{"compound": "Fe2SrSb2", "space_group": "I4/mmm", "method": "DFT (r2SCAN)", "ΔE_f [eV per atom]": -0.34}
{"compound": "BeOsZr", "space_group": "P-62m", "method": "DFT (r2SCAN)", "cell volume per atom [Å3/atom]": 14.5}
{"compound": "Pb2BaIF5", "space_group": "P4/nmm", "method": "r²SCAN+rVV10", "net spin moment [Bohr magnetons per atom]": 0.00}
{"compound": "PtPdBr4", "space_group": "C2/c", "method": "HSE06+D3", "net spin moment [Bohr magnetons per atom]": 0.00}
{"compound": "Na2Mg2Si2O7", "space_group": "C2", "method": "DFT (r2SCAN)", "ΔE_f [eV per atom]": -2.80}
{"compound": "rubidium auride", "space_group": "Fm-3m", "measured": "RbAu (CsCl type, Pm-3m): density 6.78 g/cm³", "method": "DFT (r2SCAN)", "mass per unit volume [g/cm^3]": 5.57, "E_coh [eV per atom]": 2.33}
{"compound": "MnCs2F5", "space_group": "P4/mmm", "method": "r²SCAN+U+rVV10", "cell volume per atom [Å3/atom]": 21.0}
{"compound": "ZrLuAs", "space_group": "I4/mmm", "method": "DFT (r2SCAN)", "cell volume per atom [Å3/atom]": 21.1}
{"compound": "SrPdF6", "space_group": "R-3m", "method": "hybrid DFT (HSE06)", "calculated E_g (direct) [eV]": 4.34}
{"compound": "AgF4", "space_group": "Im-3m", "method": "DFT (PBE)", "mass per unit volume [g/cm^3]": 3.29, "energy relative to competing phases [meV atom⁻¹]": 51, "E_coh [eV per atom]": 2.20, "total DOS at the Fermi energy [per eV per atom]": 1.00}
{"compound": "V2La4Ca3N8", "space_group": "I4/mmm", "method": "the learned potential PET-OMATPES, at its own relaxed structure and not DFT's", "relaxed volume (MLIP only) [Å3/atom]": 17.59, "E_form (relaxed and evaluated with an ML potential) [eV per atom]": -1.228, "MLIP hull distance at the MLIP-optimized geometry [meV atom⁻¹]": 170}
{"compound": "Lu3O4I", "space_group": "Cmcm", "method": "DFT (PBE)", "cell volume per atom [Å3/atom]": 15.9}